{"formula": "Cs₂PF₆", "sg": "Fm3̄m", "xc": "DFT-r2SCAN", "formation energy [eV per atom]": -2.66}
{"formula": "L10 CoPt", "sg": "P4/mmm", "case": "+1.5% biaxial strain in the (001) plane", "xc": "MACE-MPA-0 (machine-learned potential)", "energy relative to the unstrained cell [meV/atom]": 5.354, "mean in-plane stress, positive in tension [GPa]": 4.072}
{"formula": "TiSn₃S₆Te₂", "sg": "P3m1", "xc": "rev-vdW-DF2", "calculated band gap [eV]": 0.00}
{"formula": "Ru₃Ir₂Co₂", "sg": "R3̄m", "xc": "DFT-r2SCAN", "density of states within about 0.2 eV of the Fermi level [states/eV per atom]": 1.066, "spin polarisation near the Fermi level [%]": -18.67, "largest spin moment on one atom [μB]": 1.863}